Q: What does LAK on r2SCAN geometries give for an O atom (bonded to 2 In and 2 Zn; 2.43 Å from the defect) at an O vacancy (charge +2; the missing O was bonded to 3 In and 2 Zn; nearest metals Zn at 2.2 Å, In at 2.4 Å, In at 2.4 Å, Zn at 2.4 Å and In at 2.6 Å) in indium zinc oxide (amorphous, 1 In per 2 Zn) (remark: such values missed their lab check; a learned potential made the glass)?
A: The oxygen-17 quadrupolar coupling C_Q is -1.57 MHz.

Task: estimate the HSE06 on r2SCAN geometries result for an O atom (bonded to 1 Ga and 3 Zn; 2.72 Å from the defect) at an O vacancy (charge 0; the missing O was bonded to 1 Ga and 3 Zn; nearest metals Zn at 1.5 Å, Ga at 1.7 Å, Zn at 2.0 Å, Zn at 3.1 Å and Zn at 3.2 Å) in amorphous Ga-Zn oxide (Ga:Zn = 1:2) (remark: such values missed their lab check; a learned potential made the glass).
Answer: oxygen-17 quadrupolar coupling C_Q -1.66 MHz

Q: What does LAK on r2SCAN geometries give for an O atom (bonded to 2 Ga and 1 Zn; 3.82 Å from the defect) (the higher in coupling of 2 such) at interstitial H (charge +1; as a hydroxyl; nearest metals Zn at 2.3 Å, Zn at 2.5 Å, Zn at 2.5 Å, In at 2.6 Å and Ga at 2.7 Å) in amorphous oxide with a metal composition of In:Ga:Zn = 1:1:4 (remark: such values missed their lab check; a learned potential made the glass)?
A: The oxygen-17 quadrupolar coupling C_Q is 4.53 MHz.

Q: What does LAK on r2SCAN geometries give for an O atom (bonded to 2 In and 1 Ga; 3.35 Å from the defect) at an O vacancy (charge 0; the missing O was bonded to 3 In and 1 Ga; nearest metals In at 1.9 Å, In at 2.0 Å, In at 2.5 Å, Ga at 2.5 Å and Ga at 2.9 Å) in InGaZnO4 in the amorphous phase (remark: such values missed their lab check; a learned potential made the glass)?
A: The oxygen-17 quadrupolar coupling C_Q is 4.23 MHz.

Q: What does LAK on r2SCAN geometries give for an O atom (bonded to 1 In and 2 Ga; to 1 In and 3 Ga without the defect; 3.40 Å from the defect) at interstitial H (charge -1; as a hydroxyl; nearest metals Ga at 2.3 Å, Ga at 2.6 Å, Ga at 2.7 Å, In at 2.8 Å and Ga at 3.1 Å) in indium gallium oxide (amorphous, 1 In per 2 Ga) (remark: such values missed their lab check; a learned potential made the glass; metals trap two of the electrons, and in HSE06 such forms are almost never as stable as charge +1; includes a lasting rearrangement of the glass)?
A: The oxygen-17 quadrupolar coupling C_Q is 4.60 MHz.

Q: What does LAK on r2SCAN geometries give for an O atom (bonded to 2 In and 1 Ga; 3.49 Å from the defect) at an O vacancy (charge 0; the missing O was bonded to 2 In and 2 Ga; nearest metals In at 2.0 Å, In at 2.0 Å, Ga at 2.1 Å, Ga at 2.5 Å and Ga at 3.1 Å) in amorphous In-Ga oxide (In:Ga = 1:5) (remark: such values missed their lab check; a learned potential made the glass)?
A: The oxygen-17 quadrupolar coupling C_Q is 4.74 MHz.

Q: What does r2SCAN give for an O atom (bonded to 2 In and 2 Zn; 3.04 Å from the defect) at an O vacancy (charge 0; the missing O was bonded to 3 In and 1 Zn; nearest metals Zn at 1.5 Å, In at 2.0 Å, In at 2.4 Å, In at 2.7 Å and In at 3.4 Å) in amorphous In-Ga-Zn oxide (In:Ga:Zn = 3:1:2) (remark: such values missed their lab check; a learned potential made the glass; includes a lasting rearrangement of the glass)?
A: The oxygen-17 quadrupolar coupling C_Q is 2.96 MHz and the quadrupolar asymmetry parameter ηQ is 0.64.

Q: What does LAK on r2SCAN geometries give for an O atom (bonded to 1 Ga and 3 Zn; 3.00 Å from the defect) at an O vacancy holding one H (charge -1; as H on metal; the missing O was bonded to 1 In, 1 Ga and 2 Zn; nearest metals In at 1.7 Å, In at 2.1 Å, Zn at 2.2 Å, Ga at 2.7 Å and Zn at 3.2 Å) in amorphous oxide with a metal composition of In:Ga:Zn = 1:1:2 (remark: such values missed their lab check; a learned potential made the glass; metals trap two of the electrons, and in HSE06 such forms are almost never as stable as charge +1; includes a lasting rearrangement of the glass)?
A: The oxygen-17 quadrupolar coupling C_Q is 1.86 MHz.